- orthorhombic TlGaSeTe (Fmmm, No. 69), +0.8% uniaxial strain parallel to [100]: DFT-PBEsol maximum distance from Se to its first-shell neighbors 2.459 angstrom, mean transverse normal strain -0.220 %